In(001)/La10Si8O3(10-10) interface by r2SCAN+rVV10 → work of separation 1.61 J/m², shortest distance across 2.71 Å, contact potential 1.14 eV
PdTe(10-10)/cubic La2O3(110) interface by r2SCAN+rVV10 (remark: this method failed a lab check: work of separation) → work of separation 0.820 J/m²
Bi2MoO6(100)/ZnO(11-20) interface, lattice match 2 by r2SCAN+rVV10 → work of separation 1.47 J/m², shortest distance across 1.96 Å, interface dipole 0.463 eV
K2O(110)/Cu2CdGeTe4(001) interface by r2SCAN+rVV10 → work of separation 0.850 J/m², shortest distance across 1.84 Å, interface dipole -2.57 eV
TiAl3(101)/Cu2HgSiS4(010) by r2SCAN+rVV10 with HSE06 band edges (remark: this method failed a lab check: a barrier's change between two metals on one substrate) → electron barrier 0.410 eV, hole barrier 1.23 eV
MoSi2(110)/MgTiO3(0001) interface by r2SCAN+rVV10 (remark: this method failed a lab check: work of separation) → work of separation 0.771 J/m²
amorphous La0.9Al0.1O1.5 on GaN by dielectric-dependent PBE0 (remark: a learned potential made the glass) → theoretical insulator gap 5.28 eV
Pb(110)/GaPO4(10-12) interface by r2SCAN+rVV10 → shortest distance across 2.29 Å, interface dipole -3.30 eV
Fm-3m PbS(100) on Pm-3m BaSnO3(100) by r2SCAN+rVV10 with HSE06 band edges → valence offset (film less substrate) 2.48 eV, conduction offset (film less substrate) 0.338 eV
Fm-3m Cu(111) on P63/mmc LaSeF(10-12), fit 2 by r2SCAN+rVV10 → shortest distance across 2.30 Å, interface dipole 1.74 eV
LaTaO4(100)/ZnSnP2(110) interface by r2SCAN+rVV10 → work of separation 0.887 J/m², shortest distance across 2.10 Å, interface dipole -1.43 eV
AlB2-type YSi2(10-11)/NiSi(001) interface by r2SCAN+rVV10 → work of separation 2.20 J/m², shortest distance across 2.32 Å, contact potential -0.530 eV
δ-NbN(100)/TcP3(100) by r2SCAN+rVV10 with HSE06 band edges (remark: this method failed a lab check: a barrier's change between two metals on one substrate) → electron barrier 0.174 eV, hole barrier 0.776 eV
Ti5N2 [C2/c, monoclinic] by DFT (r2SCAN) → formation energy -1.22 eV per atom
TaC(100)/SrSi6N8(100) interface by r2SCAN+rVV10 → shortest distance across 1.85 Å, interface dipole -1.27 eV
P21/c MoO2(10-1) on Cmc21 Si2N2O(100) by r2SCAN+rVV10 → shortest distance across 1.67 Å
Y6Al2N [Fm-3m, cubic] by DFT (r2SCAN) → bulk modulus 64 GPa
Pnna SnWO4(100) on P21 HfZrO4(10-2) [ferroelectric hafnia (210)], fit 4 by r2SCAN+rVV10 with HSE06 band edges → valence offset (film less substrate) 2.20 eV, conduction offset (film less substrate) -1.75 eV
Nb(100)/Si2N2O(010), lattice match 4 by r2SCAN+rVV10 with HSE06 band edges (remark: this method failed a lab check: a barrier's change between two metals on one substrate) → electron barrier 3.75 eV, hole barrier 2.90 eV
P4/nmm TaMoN(001) on P63/mmc MoS2(0001) by r2SCAN+rVV10 → shortest distance across 2.65 Å, interface dipole -1.75 eV
XeIF7(001)/Si(100) interface by r2SCAN+rVV10 → work of separation 3.50 J/m², shortest distance across 1.60 Å, interface dipole 2.63 eV
Nb(110)/MgTe(10-10) by r2SCAN+rVV10 with HSE06 band edges (remark: this method failed a lab check: a barrier's change between two metals on one substrate) → electron barrier 1.34 eV, hole barrier 1.77 eV
P63/mmc MnSb(10-10) on P-4m2 Ga2AsP(112) [zincblende (110)] by r2SCAN+rVV10 with HSE06 band edges (remark: this method failed a lab check: a barrier's change between two metals on one substrate) → electron barrier 1.11 eV, hole barrier 0.646 eV
Au(111)/Cu3VS4(110) interface by r2SCAN+rVV10 (remark: this method failed a lab check: work of separation) → work of separation 1.02 J/m²